{"compound": "NiRh4Pd", "space_group": "P4/mmm, No. 123", "method": "r2SCAN", "elastic anisotropy index Aᵁ": 0.38}
{"compound": "In5S8", "space_group": "F-43m, No. 216", "method": "r2SCAN", "G [GPa]": 13.0, "Young's modulus [GPa]": 36.1, "elastic anisotropy index Aᵁ": 0.25}
{"compound": "tetragonal double perovskite Ba2YTaO6", "system": "Ba_Y, optimal growth conditions for forming the defect", "method": "r2SCAN with HSE06 band edges", "E_form at the VBM (q = 0) [eV]": 2.09, "E_form at the VBM (q = -1) [eV]": 3.20}
{"compound": "YScIr2Ge4", "space_group": "Immm, No. 71", "method": "r2SCAN", "EFG tensor eigenvalue V_zz for Ir [×10²¹ V/m²]": -13.5, "η_Q(Ir)": 0.46, "magnitude of the Ir quadrupole coupling constant [MHz]": 266, "highest pure quadrupole resonance frequency of iridium [MHz]": 138}
{"compound": "Au6Zn8Ga", "space_group": "R-3, No. 148", "method": "r2SCAN", "EFG tensor eigenvalue V_zz for Au [×10²¹ V/m²]": -7.35, "η_Q(Au)": 0.30, "magnitude of the Au quadrupole coupling constant [MHz]": 97.2, "highest pure quadrupole resonance frequency of gold [MHz]": 49.3}
{"compound": "Y2MnIr3Si4", "space_group": "P-4m2, No. 115", "method": "r2SCAN + spin-orbit coupling", "MCA constant [MJ/m³]": -3.42, "MAE [meV per magnetic atom]": -3.6}
{"compound": "monolayer ZrNI stacked on monolayer Bi2Te2Se", "method": "r2SCAN+rVV10 with HSE06 band edges", "conduction band step from Bi2Te2Se to ZrNI [eV]": 0.849}
{"compound": "Li2B6O9F2", "space_group": "Cc, No. 9", "system": "conduction-band electrons", "method": "HSE06 + spin-orbit coupling", "Seebeck coefficient at 300 K and a carrier concentration of 1e+21 cm⁻³ [μV/K]": -10}